Within RPBE, the (001) surface of MnP-type NiSi (Pnma) (8.3 Å film) (remark: doubtful: it includes the strain energy of another functional's geometry) is found to have a surface energy per unit area of 1.69 J m⁻².
a chalcopyrite MgSiAs<sub>2</sub>(110) slab (slab thickness = 8.4 Å) was studied in r2SCAN+rVV10, where its IP equals 5.39 eV.
The (100) surface of GaAl4Sb5 (Imm2) (8.7 Å film) was studied in r²SCAN, where its average nearest-neighbour interatomic distance equals 2.656 angstrom, its slab thickness d between the centres of the outermost atoms equals 7.128 angstrom and its closest atom–atom distance equals 2.632 angstrom.
Se substituting for I in MoPI (P63mc) (1 in 8) was studied in r2SCAN+rVV10, where its unit-cell edge length a equals 3.374 angstrom, its c-axis lattice parameter equals 12.64 angstrom, its average distance from the dopant site to its 3 nearest neighbors equals 2.541 angstrom and its per-atom volume change ΔV/V<sub>0</sub> equals -1.130 %.